Simulation summary

rhombohedral PbSb2Se2S2 in R-3m, rhombohedral by r2SCAN+rVV10 → formation energy -0.38 eV per atom